DFT results

Ba₂CeO₆Pu (space group No. 14) by r²SCAN → hole mass (at 6° from the normal to the ab plane) 6.0 m_e, hole mass (along b) 29 m_e, hole mass (at 6° from a) 31 m_e
CdF₈HgNa₂ (space group No. 2) by r²SCAN → spin polarisation of current 100 %
Zr3As2P (space group P-3m1) by r²SCAN → electrons per atom (filled shells, P 3p) 3.8, band centre from the Fermi level (filled shells, P 3p) -4.34 eV
AsPd₆Zn₅ (space group No. 71) by r²SCAN → permittivity at 633 nm (ε1) -9.4, permittivity at 633 nm (ε2) 9.3